Simulation summary

formula  symmetry  method  mean atomic volume [A^3/atom]
LaYb₂N₃  P4mm, #99  r²SCAN  15
PtWCl₆  P1̄, #2  r²SCAN+rVV10  24